Simulation summary

crystal, symmetry, functional, result
orthorhombic PbBaO3, "Imma, No. 74", DFT (r2SCAN), pressure derivative of the band gap 5.8 meV/GPa; calculated dE_g/d ln V -0.69 eV; calculated direct-gap volume deformation potential a_V -0.69 eV; bulk modulus 118 GPa
orthorhombic MnSrBaTe3, "Cmcm, No. 63", r2SCAN+rVV10, pressure derivative of the band gap -107 meV/GPa; calculated dE_g/d ln V 2.86 eV; calculated direct-gap volume deformation potential a_V 1.19 eV; d ln M/d ln V 0.05; bulk modulus 26.7 GPa
orthorhombic Cu2SiSe2S, "Cmc2_1, No. 36", DFT (r2SCAN), pressure derivative of the band gap 62.5 meV/GPa; calculated dE_g/d ln V -4.80 eV; calculated direct-gap volume deformation potential a_V -4.87 eV; bulk modulus 76.8 GPa
orthorhombic IrInBa4O8, "Cmmm, No. 65", DFT (r2SCAN), pressure derivative of the band gap -16.6 meV/GPa; calculated dE_g/d ln V 1.73 eV; calculated direct-gap volume deformation potential a_V 2.07 eV; d ln M/d ln V 0.12; bulk modulus 104 GPa